Simulation summary

Q: What does r²SCAN give for beta-FeSi2?
A: The volumetric mass density is 5.08 g/cm3, the signed distance to the hull of all other phases (positive above) is -100 meV/atom and the cohesive energy is 4.95 eV/atom.
Experimentally, FeSi2 (Cmce) has a density of 4.93 g/cm³ (298 K, pycnometric).

Q: What does r²SCAN give for a (110) slab of CuMg2GaS4 (space group Pmn21, No. 31)?
A: The valence band maximum below the vacuum level is 5.35 eV.